First-principles data

Task: estimate the DFT-PBEsol result for the Zn2AuMg3 (1 1 0) surface (space group #123) (7.0 Å thick layer) (remark: doubtful).
Answer: density of states within about 0.2 eV of the Fermi level 0.425 states/eV per atom

Q: What does vdW-DF-cx give for a thin film exposing the (0001) face of LaMg3 (ca. 8 Å thick, outermost lanthanum exchanged for cadmium) (remark: doubtful)?
A: The density of states within about 0.2 eV of the Fermi level is 0.592 states/eV per atom.